Computed values

Formula  Symmetry  Method  Result
LaCoSb3  Pbcm  DFT (r2SCAN)  EFG V_zz (Co) 1.73 ×10²¹ V/m²; η_Q(Co) 0.94; magnitude of e²qQ/h at the Co site 17.6 MHz; highest Co NQR frequency 3.41 MHz
RuRh7Pt4  P-3m1  DFT (r2SCAN)  first-neighbor distance r(Rh–Rh) 2.64 Å; nearest-neighbour bond length d(Ru–Rh) 2.64 Å; first-neighbor distance r(Pt–Pt) 2.72 Å